{"compound": "C1 S5 Y5", "space_group": "C2/m", "system": "(100) slab, slab thickness = 11.5 Å", "method": "DFT-r2SCAN", "electron work function [eV]": 3.24}
{"compound": "Ce2 Pb1 Pd2", "space_group": "P4/mbm", "system": "(100) slab, slab thickness = 11.7 Å", "method": "r2SCAN+SOC", "electron work function [eV]": 2.78}
{"compound": "Ca1 P1 Rh1", "space_group": "I4_1md", "system": "(110) slab, slab thickness = 10.2 Å", "method": "DFT-HSE06", "electron work function [eV]": 3.76}
{"compound": "AgCu3Ni2Sn2", "space_group": "R-3m", "system": "(11-20) surface, 6.4 Å film", "method": "DFT-HSE06", "electron work function [eV]": 4.56}